alpha-Al₂O₃, hafnium–oxygen complex (Hf_Al–Oᵢ), charge state 0, total spin 1/2, approximate point group C1 by PBEsol on HSE06 geometries (remark: this charge is never the stable one) → total spin population on the Al atoms -0.01 electrons, total spin population on the Hf atoms 0.02 electrons, total spin population on the O atoms 0.99 electrons